[r²SCAN+U] lanthanum chromium iridium oxide (LaCrIrO6) in P-31c: average electron effective mass = 5.40 mₑ